Computed values

According to HSE06, the Ti₂FePtSb₂(110) surface [I4̄2d] (slab thickness = 8.5 Å) has an ionization energy of 4.7 eV.

At the r²SCAN level, the (110) surface of VGeO4 [I41md] (8.9 Å film) shows an ionization energy of 6.1 eV.

At the HISS level, the (110) surface of TiGeO4 [C2/m] (10.5 Å film) shows an ionization energy of 9.4 eV.

At the r²SCAN level, a sheet of CdCl2 [R-3m] (3 layers) shows an ionization energy of 8.3 eV.

At the r²SCAN level, the (11-20) surface of Li3CuCl4 [R3m] (3.8 Å film) shows an ionization energy of 6.1 eV.

According to EV93, a sheet of CuGeO3 [C2/m] (1 layer) (remark: not the ground state) has an ionization energy of 5.9 eV.

At the PBEsol level, the Tl₃ClBr₂(010) surface [Immm] (slab thickness = 13.0 Å) shows an ionization energy of 5.3 eV.

At the HSE06 level, the In₄AlAs₃Sb₂(010) surface [Cm] (slab thickness = 8.7 Å) shows an ionization energy of 5.2 eV.

According to LDA, a sheet of Sn₂PtS₆ [R3̄] (1 monolayer) has an ionization energy of 6.9 eV.

According to mBEEF, the KTlCl₂(112̄0) surface [R3m] (slab thickness = 8.7 Å) has an ionization energy of 6.1 eV.

At the HSE06 level, the La₂ZnPtO₆(112̄0) surface [R3̄] (slab thickness = 11.4 Å) shows an ionization energy of 6.4 eV.

At the PBEsol level, the (100) face of gallium tantalate (GaTaO₄) [C2/m] (slab thickness = 18.0 Å) shows an ionization energy of 4.7 eV.

According to PBEsol, the rocksalt lead telluride(110) surface (slab thickness = 11.4 Å) has an ionization energy of 4.6 eV. Experimentally, PbTe (Fm-3m) has an ionisation energy of 5 eV (photoemission threshold).

At the LDA level, the (112̄0) face of zinc oxide (ZnO) [R3m] (slab thickness = 9.7 Å) shows an ionization energy of 5.9 eV. Experimentally, ZnO (P63mc) has an ionisation energy of 7.82 eV (photothreshold).

At the HISS level, a (11-20) film of SrBiO₃ (around 12 Å in thickness, indices relative to the ordered structure's axes) shows an ionization energy of 5.9 eV.

At the PBEsol level, the (112̄0) face of cesium dibromoiodide (CsIBr₂) [R3̄m] (slab thickness = 9.6 Å) shows an ionization energy of 5.7 eV.

According to HSE06+D3, a sheet of WSTe [R3m] (4-layer-thick film) (remark: doubtful) has an ionization energy of 3.9 eV.

At the AM05 level, the BaPdS₂(110) surface [Cmcm] (slab thickness = 5.7 Å) shows an ionization energy of 3.1 eV.

According to r²SCAN, the (11-20) surface of HgZnSeTe [P3m1] (10.7 Å film) has an ionization energy of 5.3 eV.

According to r2SCAN+rVV10, the (010) surface of NaCoNi2O6 [C2/m] (12.5 Å film) has an ionization energy of 6.0 eV.

At the HSE06 level, the RbInPo(001) surface [Cmcm] (slab thickness = 13.8 Å) shows an ionization energy of 3.5 eV.

According to PBEsol, rhodium on the cobalt site in a sheet of CoAlCl₆ (1 out of 4) has an ionization energy of 6.8 eV.

At the PBEsol level, the (010) surface of Ga3AlAs2Sb2 [Cm] (10.5 Å film) shows an ionization energy of 4.8 eV.

At the PBEsol level, a sheet of ZrBrCl shows an ionization energy of 4.4 eV.